Calculated properties

According to RPBE on rescaled r²SCAN geometries, a pair of Mn atoms, each substituting for Mo, in molybdenum (Mo) (Im-3m) (supercell of 108 sites, pair 3.11 Å apart on sites 3.15 Å apart with 4 host neighbours in common, moments aligned parallel) (remark: the same calculation in r2SCAN missed its lab check on indium's pairs in Cu and Ag; the functionals find different magnetic states) has a binding energy (positive if they attract) of -0.023 eV.
At the PBEsol on rescaled r²SCAN geometries level, a pair of carbon and oxygen interstitials in elemental ruthenium (Ru) (P6_3/mmc) (supercell with 96 lattice sites) (remark: not checked against measurements; may not be converged with the cell's size) shows a binding energy (of the most stable configuration found, positive if they attract) of 0.021 eV.